Calculated properties

Task: estimate the r2SCAN result for rhombohedral Y6RuO12 (R-3) (at 600 kelvin).
Answer: a-axis lattice thermal conductivity 1.8 W/m-K, κ_L,b 1.8 W/m-K and lattice thermal conductivity along [001] 2.1 W/m-K

Task: estimate the r2SCAN+U result for monoclinic Fe3B7O14 (Cc) (at 600 kelvin).
Answer: κ_lat 5.8 W/m-K, lattice thermal conductivity κ_pure of isotopically pure material 5.8 W/m-K, phonon thermal conductivity κ_ph in grains of size 100 nm 4.1 W/m-K, lattice thermal diffusivity α_L 1.6 mm²/s, volumetric heat capacity at constant volume 3.66 MJ/(m³ K) and mode-heat-capacity-weighted average anharmonic linewidth as a percentage of frequency 1.7